Q: What does r2SCAN+rVV10 give for the etch step *PH2 + *PH → *P + PH3(g) (PH3 forming from PH2 and a neighbouring PH; once the site has reacted with 3 HCl) on bare (110) facet of InP (cell area 1.47 nm²) (remark: the reference surface relaxed to a lower form; the saddle covers only a later part of the step)?
A: The P-H separation at the saddle point (bond formed in the reaction) is 1.73 Å, the interatomic P-H distance in the activated complex (bond cleaved by the reaction) is 1.73 Å, the P-In interatomic distance at the saddle point, shorter of two bonds the reaction breaks is 2.57 Å, the r‡(P-In), longer of two cleaved bonds is 4.66 Å and the minimum possible magnitude of the TS imaginary frequency is 748 cm^-1.